hexagonal Ru(10-10)/hexagonal close-packed Os(10-10), lattice match 2 was studied in r²SCAN+rVV10, where its work of separation equals 7.77 J/m², its shortest nearest-neighbor distance across the interface equals 2.66 angstrom and its work function difference (Ru minus Os) equals -0.388 eV.